Calculated properties

According to HISS, the (N_As–Hᵢ) defect complex in zinc-blende AsGa (net spin 1 μB at charge 0 and 0 μB at charge -1, in a metastable form at charge 0) (remark: one vibration describes it poorly; the carrier changes its orbital on the way; such barriers missed their lab check, and real ones can be far lower) has a classical electron capture barrier at charge 0 from the configuration coordinate diagram of 0.07 eV. According to DD-PBE0 on HSE06 geometries, the (Hf_La–Hf_La) defect complex in A-type La₂O₃ (charge -1, spin 1/2, about C1 symmetry, nucleus: Hf with 5 O at 2.05 to 2.16 Å, part of the defect, 7.63 Å from the atom with the most spin) (remark: this charge is never the stable one; the cell is far too small for this state; the isotropic part lacks core polarization) has an isotropic hyperfine coupling constant of ¹⁷⁷Hf of 4.34 MHz and a ¹⁷⁷Hf dipolar HFC A_dip (A∥ = A_iso + 2A_dip) of 0.05 MHz. According to RPBE at r2SCAN's lattice, the (Al_Sc–F_O) defect complex in cubic O₃Sc₂ in Ia3̄, cubic (charge -1, C1 symmetry) has an average Al–O bond length (2 bonds of the defect Al, 80-site supercell, single k-point) of 1.908 Å and a F–Al bond length at the defect (80-site supercell, single k-point) of 1.967 Å. At the PBEsol on r2SCAN geometries level, dissolved Mo in PtAl2 in Fm-3m (rich limits set by the pure elements or spontaneous vacancies, ignoring other compounds) (remark: the same calculation in r2SCAN missed its lab check) shows a Pt-rich equilibrium activation enthalpy of diffusion via V_Al, with its most stable site as the zero of energy of 2.64 eV and a Q (V_Al mechanism, equilibrium, Al-rich, from the most stable site) of 4.48 eV.